Simulation summary

1. Ca₂CrNbO₆ (P2₁/c): SOGGA (remark: not the ground state) calculated largest energy gap near the Fermi level 0.855 eV, calculated highest occupied to lowest unoccupied eigenvalue gap 0.855 eV
2. Sc₄BiAs₂ (P2₁/m), neutral Bi vacancy (VBi), 28-atom supercell, elemental reference states: PET-MAD-S 1.6 (machine-learned potential) E_form 3.39 eV
3. CrOF₃ (P4₁), neutral O vacancy (VO), 40 atoms per supercell: HLE16 calculated largest energy gap near the Fermi level 0.506 eV, calculated highest occupied to lowest unoccupied eigenvalue gap 0.506 eV
4. SrVO3 (P21/m), Nb substituting for V, 1 in 6: r2SCAN unit-cell parameter a 5.874 Å, lattice constant b 4.020 Å, c-axis length 6.979 Å, average distance from the dopant site to its 5 nearest neighbors 1.928 Å, ΔV_atom/V_atom 2.212 %
5. ZrTi₂Se₆, neutral Ti vacancy (VTi) in a sheet, 27-atom supercell, elemental reference states: PET-OMAD-S (machine-learned potential) E_form 4.89 eV
6. InGaSTe (R3m), two-dimensional crystal, 2L: r2SCAN+D3(BJ)-ATM+SOC energy of cleavage 0.25 J/m2
7. MoCo₃Ni₄(100) (I4/mmm), slab thickness = 8.7 Å: r2SCAN D(E) averaged from about 0.2 eV below to about 0.2 eV above E_F 0.921 states/eV per atom, spin polarization ratio near the Fermi energy -24.38 %, maximum local spin moment 2.163 μ_B
8. ScAgAs₂(100) (P4/nmm), slab thickness = 9.6 Å: r2SCAN+SOC work function 4.60 eV
9. ZrGe₃(001) (Cmcm), slab thickness = 11.5 Å: LDA (remark: doubtful: it includes the strain energy of another functional's geometry) γ_surf 1.21 J/m2
10. CsLaCdTe₃ (Cmcm), neutral Cd vacancy (VCd), 36 atoms per supercell: optB88-vdW calculated largest energy gap near the Fermi level 0.950 eV, calculated highest occupied to lowest unoccupied eigenvalue gap 0.950 eV
11. AgCu₉ (Cmmm): SevenNet-0 (machine-learned potential) minimum optical phonon frequency ω_min at the Γ point (imaginary modes negative) 82.69 cm⁻¹
12. Sn5Se7 (C2/m): PET-OMat-S (machine-learned potential) bulk modulus K 19 GPa
13. MoCu(110) (P4/mmm), slab thickness = 9.0 Å: PBEsol work function 4.43 eV
14. MgCdZn₈Te₁₀ (P1), neutral antisite Zn on the Te sublattice (ZnTe) (site 8 of 10), 40 atoms per supercell: HSE06 calculated largest energy gap near the Fermi level 0.600 eV, calculated highest occupied to lowest unoccupied eigenvalue gap 0.000 eV
15. Ti₂BN(100) (Cmcm), slab thickness = 7.8 Å: HSE06 (remark: doubtful: it includes the strain energy of another functional's geometry) γ_surf 3.10 J/m2
16. Ta₄IrCo (P4/mcc), neutral antisite Co on the Ir sublattice (CoIr), 24 atoms per supercell: HSE06 D(E) averaged from about 0.4 eV below to about 0.4 eV above E_F 0.662 states/eV per atom
17. ScPtAgIn, (110) surface slab, approx. thickness 12 Å, Au instead of the outermost Ag: HSE06 work function 4.22 eV
18. Cs₂Cu₃HfF₁₂ (R3̄m): r2SCAN (remark: not the ground state) maximum local spin moment 0.797 μ_B
19. Sr₂CoZnO₂Se₂ (Cm), neutral Co vacancy (VCo), 32 atoms per supercell: r2SCAN0 (remark: doubtful: the moment doesn't fit the electron count, so bands are partly filled on this k-mesh) calculated largest energy gap near the Fermi level 2.643 eV, calculated highest occupied to lowest unoccupied eigenvalue gap 0.000 eV, total spin magnetic moment of the cell 2.5 μ_B, maximum local spin moment 2.446 μ_B
20. MgTi₃O₆, (112̄0) surface slab, ~8 Å thick, indexed on the ordered crystal's axes, outermost O replaced by C: r2SCAN ionisation energy 5.06 eV
21. TiTaIr₂ (P4/mmm), neutral antisite Ir on the Ti sublattice (IrTi), 32 atoms per supercell: HSE06 D(E) averaged from about 0.4 eV below to about 0.4 eV above E_F 0.389 states/eV per atom
22. MnTiVS4 (Cm), (010) surface, 4.9 Å film: r2SCAN (remark: doubtful) CBM depth below vacuum 4.87 eV
23. AgCu(112̄0) (R3̄m), slab thickness = 6.9 Å: rMS-RPBEl work function 4.00 eV
24. Cu2O (Cmcm), (100) surface, 7.4 Å film: HSE06 CBM depth below vacuum 3.65 eV [expt.: Cu2O (cuprite, Pn-3m): electron affinity = 3.1 eV (300 K, approximate)]
25. corundum-type V₂O₃(101̄1) (R3̄c), slab thickness = 7.9 Å: BEEF-vdW (remark: doubtful: it includes the strain energy of another functional's geometry) γ_surf 1.43 J/m2
26. Co₂Al₃(101̄1) (R3̄m), slab thickness = 9.4 Å: PBEsol+DMFT highest long-lived on-site d-electron moment in the paramagnetic (PM) phase 1.217 μ_B, max. instantaneous d moment 1.693 μ_B, QP mass enhancement 2.367
27. SnSi₁₅ (Cm), neutral antisite Sn on the Si sublattice (SnSi) (site 4 of 15), 48 atoms per supercell: r2SCAN mean outward NN displacement Δr around the defect 0.171 Å, maximum host-atom displacement 0.177 Å
28. La₂IrPd (P2₁/m): PBEsol formation energy from the elements -0.73 eV/atom
29. MnFeAl2 (Fm-3m), (110) surface, 8.2 Å film: PBEsol γ_surf 1.97 J/m2
30. Pb₂Ti₃O₈ (P1̄), Ga-for-Pb substitution (GaPb), 1 of 4 replaced: vdW-DF-cx (remark: doubtful: it includes the strain energy of another functional's geometry) ΔE_sub 0.45 eV
31. CaYS₂(110) (P4/mmm), slab thickness = 8.3 Å: HSE06 (remark: doubtful: it includes the strain energy of another functional's geometry) γ_surf 0.54 J/m2
32. La₃Cu₃Bi₄ (I4̄3d), Se-for-Bi substitution (SeBi), 1 of 16 replaced: SevenNet-0+D3(BJ) (machine-learned potential) ΔE_sub -0.94 eV